First-principles data

PET-MAD-S 1.6 (machine-learned potential) gives a (001)-oriented Y2Se3 surface [Fddd, #70] (6.0 Å thin film) a surface energy per unit area of 0.59 J/m^2. r2SCAN predicts that a (11-20)-oriented Y2SbTe surface [R-3m, #166] (4.3 Å thin film) has a surface energy per unit area of 0.85 J/m^2. HSE12s gives Co-site Mn (Mn_{Co}) (site 2 of 2) in NbWIr3Co3 [Amm2, #38] (1/12 substitution) a mean density of states in a window of roughly ±0.4 eV centred on EF of 0.367 states/eV per atom, a spin polarization near EF of 14.75 %, a total magnetic moment per cell of 23.46 Bohr magnetons and a maximum local spin moment of 4.054 Bohr magnetons. HSE06 gives a (010)-oriented TiTaO4 surface [P21/c, #14] (9.4 Å thin film) a maximum local spin moment of 0.725 Bohr magnetons.